DFT results

formula, symmetry, case, experimental value, method, calculated E_gap [eV]
CdCuAl4O8, F-43m, "+2% biaxial strain in the (001) plane, other dimensions held", -, vdW-DF, 0.0
beta-Si3N4, P63/m, started as P63/m, Si3N4 (amorphous): band gap 5.0 eV (approximate value), PW91, 4.3